hexagonal titanium nitride Ti6N5 (#193), (11-21) slab by r2SCAN meta-GGA => surface energy γ 2.22 J m-2
tetragonal lanthanum vanadium nitride La3V2N6 (#139), (001) slab by r2SCAN meta-GGA => surface energy γ 0.79 J m-2
Ca3SbN (P63/mmc), (11-20) surface by r2SCAN meta-GGA => surface energy γ 1.07 J m-2
NaCrF6 (P42/mcm), (112) surface by r²SCAN+U+rVV10 => surface energy γ 0.28 J m-2